| compound | symmetry | system | method | isotropic ⁹Be hyperfine coupling a [MHz] | axial ⁹Be hyperfine coupling b (A∥ = a + 2b) [MHz] | quadrupole coupling eQVzz/h of ⁹Be [MHz] | net spin on the atom (in its Voronoi cell) [electrons] |
|---|---|---|---|---|---|---|---|
| beta-Ga2O3 | C2/m | Be on Ga's site next to Si on Ga's site, charge +1, spin 1/2, on the Ga site with 4 O at a mean 1.84 Å and the Ga site with 4 O at a mean 1.84 Å, about Cs symmetry, nucleus: Be with 3 O at 1.60 to 1.64 Å, part of the defect, 2.04 Å from the atom with the most spin | PBEsol on HSE06 geometries | 1.93 | -0.56 | 1.29 | -0.007 |